DFT results

Cu$_{6}$InPd$_{6}$Sn$_{2}$ (space group C2/m)
functional: SOGGA
remark: doubtful: it includes the strain energy of another functional's geometry
ΔE$_{mix}$ vs. C2/m Pd$_{2}$Cu$_{2}$Sn and C2/m Pd$_{2}$Cu$_{2}$In: 1.528 meV/atom